Computed values

crystal & space group & system & experiment & method & remark & result \\
\hline
HfTiZr₂O₈ & I4̄2m & biaxially strained by +1% in the (100) plane & - & PBEsol & - & unit-cell parameter c 10.44 angstrom; mass density 6.767 g/cm^3; nearest-neighbor distance averaged over all atoms 1.979 angstrom; minimum first-shell coordination distance d_min of Ti 1.855 angstrom; longest center-to-vertex distance in the Ti coordination polyhedron 1.855 angstrom; lattice strain Δd/d_0 of the (100) planes -0.634 % \\
α-MoTe₂ & - & under uniaxial strain of +1.5% in the [112̄0] direction & unstrained MoTe2 (C7, P63/mmc): a = 3.51, c = 14 Å; unstrained MoTe2 (hexagonal, P63/mmc): density 7.78 g/cm³ (powder, theoretical density from lattice constants) & r²SCAN+rVV10 & - & unit-cell parameter c 14.16 angstrom; mass density 7.478 g/cm^3; nearest-neighbor distance averaged over all atoms 2.720 angstrom; minimum first-shell coordination distance d_min of Te 2.720 angstrom; longest center-to-vertex distance in the Te coordination polyhedron 2.732 angstrom; average lateral strain -0.341 % \\
Mg4SiGe & P4/mmm & +3% uniaxial strain along [100] & - & PBE & - & unit-cell parameter c 6.350 angstrom; mass density 2.477 g/cm^3; nearest-neighbor distance averaged over all atoms 2.755 angstrom; minimum first-shell coordination distance d_min of Ge 2.760 angstrom; longest center-to-vertex distance in the Ge coordination polyhedron 2.816 angstrom; average lateral strain -0.537 % \\
ordered W₀.₅Mo₀.₅N & P3̄m1 & biaxially strained by +2.4% in the (101̄0) plane & - & PBE & - & unit-cell parameter c 5.890 angstrom; mass density 12.18 g/cm^3; nearest-neighbor distance averaged over all atoms 2.207 angstrom; minimum first-shell coordination distance d_min of Mo 2.214 angstrom; longest center-to-vertex distance in the Mo coordination polyhedron 2.229 angstrom; lattice strain Δd/d_0 of the (101̄0) planes -1.564 % \\
ScRu₂ & P6₃/mmc & biaxially strained by +1.5% in the (101̄0) plane & unstrained ScRu2 (MgZn2 type (C14), P63/mmc): a = 5.195, c = 8.525 Å & r2SCAN & - & unit-cell parameter c 8.760 angstrom; mass density 8.342 g/cm^3; nearest-neighbor distance averaged over all atoms 2.651 angstrom; minimum first-shell coordination distance d_min of Ru 2.458 angstrom; longest center-to-vertex distance in the Ru coordination polyhedron 2.672 angstrom; lattice strain Δd/d_0 of the (101̄0) planes -1.745 % \\
Mn₃Cu₃ZnAl₅ & P4mm & under uniaxial strain of +0.8% in the [100] direction & - & PBEsol & - & unit-cell parameter c 19.68 angstrom; mass density 6.041 g/cm^3; nearest-neighbor distance averaged over all atoms 2.555 angstrom; minimum first-shell coordination distance d_min of Mn 2.543 angstrom; longest center-to-vertex distance in the Mn coordination polyhedron 2.797 angstrom; average lateral strain -0.297 % \\
CuTlAl & Fmmm & - & - & PBEsol & doubtful & unit-cell parameter c 10.14 angstrom \\
Hf₂CrN₃ & P3̄m1 & biaxially strained by +1.5% in the (0001) plane & - & PBE & doubtful & unit-cell parameter c 7.339 angstrom; minimum first-shell coordination distance d_min of Hf 2.235 angstrom \\
Ag₂Li₄BiSb & P4/nmm & under uniaxial strain of -0.5% in the [100] direction & - & PBEsol & - & unit-cell parameter c 15.15 angstrom; mass density 6.735 g/cm^3; nearest-neighbor distance averaged over all atoms 2.858 angstrom; minimum first-shell coordination distance d_min of Bi 2.902 angstrom; longest center-to-vertex distance in the Bi coordination polyhedron 3.057 angstrom; average lateral strain 0.165 % \\
Pb₃ZrTi₂O₉ & Pmm2 & biaxially strained by +2% in the (100) plane & - & r2SCAN & doubtful & unit-cell parameter c 4.408 angstrom \\
ordered Sn₀.₇₅Si₀.₂₅ & P4̄m2 & biaxially strained by -4.5% in the (100) plane & - & PBE & - & unit-cell parameter c 6.086 angstrom; mass density 5.253 g/cm^3; nearest-neighbor distance averaged over all atoms 2.660 angstrom; minimum first-shell coordination distance d_min of Sn 2.602 angstrom; longest center-to-vertex distance in the Sn coordination polyhedron 2.802 angstrom; lattice strain Δd/d_0 of the (100) planes 3.490 % \\
Pb₂HfTiO₆ & I4/m & under uniaxial strain of -1.5% in the [100] direction & - & PBE & - & unit-cell parameter c 8.194 angstrom; mass density 9.258 g/cm^3; nearest-neighbor distance averaged over all atoms 2.127 angstrom; minimum first-shell coordination distance d_min of Pb 2.651 angstrom; longest center-to-vertex distance in the Pb coordination polyhedron 3.102 angstrom; average lateral strain 0.440 % \\
ilmenite-type ZnSiO₃ & R3̄ & under uniaxial strain of -1.5% in the [11̄00] direction & unstrained ZnSiO3 (ilmenite, R-3): a = 4.746, c = 13.757 Å, density 5.253 g/cm³ (X-ray density, powder X-ray diffraction) & PBE & - & unit-cell parameter c 14.05 angstrom; mass density 5.064 g/cm^3; nearest-neighbor distance averaged over all atoms 1.823 angstrom; minimum first-shell coordination distance d_min of Zn 1.974 angstrom; longest center-to-vertex distance in the Zn coordination polyhedron 2.004 angstrom; average lateral strain 0.520 % \\
Mg₂SnSiN₄ & I4̄ & under uniaxial strain of -0.75% in the [100] direction & - & LDA & - & unit-cell parameter c 8.799 angstrom; mass density 4.381 g/cm^3; nearest-neighbor distance averaged over all atoms 1.871 angstrom; minimum first-shell coordination distance d_min of Mg 2.053 angstrom; longest center-to-vertex distance in the Mg coordination polyhedron 2.092 angstrom; average lateral strain 0.284 % \\
HfTi₂Nb₂N₅ & R3m & under uniaxial strain of -2% in the [112̄0] direction & - & r2SCAN & - & unit-cell parameter c 38.33 angstrom; mass density 8.517 g/cm^3; nearest-neighbor distance averaged over all atoms 2.161 angstrom; minimum first-shell coordination distance d_min of N 2.112 angstrom; longest center-to-vertex distance in the N coordination polyhedron 2.231 angstrom; average lateral strain 0.567 % \\
AlB₂P₃ & P6̄m2 & - & - & PBE+D3(BJ) & doubtful & unit-cell parameter c 20.49 angstrom \\
CdInGaSe₄ & I4̄ & biaxially strained by -4.5% in the (110) plane & - & r2SCAN & - & unit-cell parameter c 10.90 angstrom; mass density 5.629 g/cm^3; nearest-neighbor distance averaged over all atoms 2.459 angstrom; minimum first-shell coordination distance d_min of Se 2.390 angstrom; longest center-to-vertex distance in the Se coordination polyhedron 2.662 angstrom; lattice strain Δd/d_0 of the (110) planes 3.181 % \\
CoNiSi₂ & P4/mmm & biaxially strained by -2.4% in the (100) plane & - & PBEsol & - & unit-cell parameter c 5.411 angstrom; mass density 6.815 g/cm^3; nearest-neighbor distance averaged over all atoms 2.392 angstrom; minimum first-shell coordination distance d_min of Co 2.385 angstrom; longest center-to-vertex distance in the Co coordination polyhedron 2.385 angstrom; lattice strain Δd/d_0 of the (100) planes 4.295 % \\
argutite (GeO₂) & - & under uniaxial strain of +1.6% in the [100] direction & unstrained GeO2 (rutile, P42/mnm): a = 4.39, c = 2.86 Å; unstrained GeO2 (tetragonal, P42/mnm): density 6.24 g/cm³ & PBEsol & - & unit-cell parameter c 2.879 angstrom; mass density 6.111 g/cm^3; nearest-neighbor distance averaged over all atoms 1.885 angstrom; minimum first-shell coordination distance d_min of Ge 1.885 angstrom; longest center-to-vertex distance in the Ge coordination polyhedron 1.927 angstrom; average lateral strain -0.519 % \\
Sn3TiS4Se4 & P-3m1 & - & - & r²SCAN+D3(BJ) & doubtful & unit-cell parameter c 24.09 angstrom \\
tetragonal BaTiO3 & P4mm & +1.6% biaxial strain in the (110) plane & unstrained BaTiO3 (tetragonal perovskite, P4mm): a = 3.994, c = 4.033 Å (XRD) & r2SCAN & doubtful & unit-cell parameter c 4.148 angstrom; minimum first-shell coordination distance d_min of O 1.827 angstrom; longest center-to-vertex distance in the O coordination polyhedron 2.320 angstrom \\
NaSr₂CBr & P4mm & under uniaxial strain of -0.75% in the [100] direction & - & PBE & - & unit-cell parameter c 5.123 angstrom; mass density 3.138 g/cm^3; nearest-neighbor distance averaged over all atoms 2.729 angstrom; minimum first-shell coordination distance d_min of Br 3.218 angstrom; longest center-to-vertex distance in the Br coordination polyhedron 3.257 angstrom; average lateral strain 0.291 % \\
CeRhCd₂In₃ & P4̄m2 & biaxially strained by +2% in the (100) plane & - & PBEsol & - & unit-cell parameter c 7.585 angstrom; mass density 8.360 g/cm^3; nearest-neighbor distance averaged over all atoms 2.867 angstrom; minimum first-shell coordination distance d_min of Rh 2.689 angstrom; longest center-to-vertex distance in the Rh coordination polyhedron 2.796 angstrom; lattice strain Δd/d_0 of the (100) planes -1.432 % \\
ordered NiGe₀.₂₅Si₀.₇₅ & R3 & under uniaxial strain of -1.2% in the [11̄00] direction & - & LDA & - & unit-cell parameter c 7.868 angstrom; mass density 7.221 g/cm^3; nearest-neighbor distance averaged over all atoms 2.340 angstrom; minimum first-shell coordination distance d_min of Si 2.316 angstrom; longest center-to-vertex distance in the Si coordination polyhedron 2.825 angstrom; average lateral strain 0.439 % \\